Calculated properties

- cubic Hf3InB (Pm-3m): r²SCAN 2p orbital population per B atom (occupied states) 2.6, occupied B 2p band center relative to the Fermi level -2.81 eV
- orthorhombic Ba3Ga2Al2 (Immm): r²SCAN 3p orbital population per Al atom (occupied states) 2.5, occupied Al 3p band center relative to the Fermi level -2.04 eV
- orthorhombic AgRhO3 (Pmma): r²SCAN magnetic moment 0.0 Bohr magnetons per atom
- triclinic Ba2Cu7(AsO4)6 (P-1): r2SCAN+U main component Vzz of the EFG tensor at Ba -9.16 ×10²¹ V/m², electric field gradient asymmetry η at the barium nucleus 0.12, Ba quadrupolar coupling magnitude 52.2 MHz, highest ν_NQR(Ba) 26.2 MHz